First-principles data

wurtzite GaN (space group P63mc), Ca on Ga's site next to Cd on Ga's site, charge +1, spin 3/2, about C1 symmetry, nucleus: Ga with 4 N at 1.92 to 1.96 Å, 1.96 Å from the atom with the most spin, the higher in isotropic coupling's size of 2 such; PBEsol on HSE06 geometries (remark: a state with opposed spins is lower; the ground state is unsure); quadrupole coupling eQVzz/h of ⁶⁹Ga: 13.5 MHz; net spin on the atom (in its Voronoi cell): -0.001 electrons